Calculated properties

[r²SCAN+rVV10] Li2 S3 Ti1 (C2/m, No. 12): magnetic moment per atom = 0.00 μB per atom
[DFT-r2SCAN] As4 Co2 Fe2 K1 La1 (P4̄m2, No. 115): magnetic moment per atom = 0.00 μB per atom
[DFT-r2SCAN] Hf1 O20 Ta7 (P1, No. 1) (remark: the magnetic order is undecided): magnetic moment per atom = 0.04 μB per atom
[DFT-r2SCAN] In1 Nb2 O5 (Pnma, No. 62) (remark: the magnetic order is undecided): magnetic moment per atom = 0.07 μB per atom
[DFT-r2SCAN] GdZr6MoO16 (I422): magnetic moment per atom = 0.00 μB per atom
[DFT-r2SCAN] 1T-MnSe₂ (remark: the magnetic order is undecided): magnetic moment per atom = 1.00 μB per atom; vs observed: MnSe2 (P-3m1): saturation moment per atom 1.3 μB (monolayer, film, approximate, MBE-grown on GaSe-seeded GaAs)
[DFT-r2SCAN] S1 Se3 W2 (Cm, No. 8): magnetic moment per atom = 0.00 μB per atom
[r²SCAN+rVV10] Al2 Cu1 Na1 Te4 (I4̄, No. 82): magnetic moment per atom = 0.00 μB per atom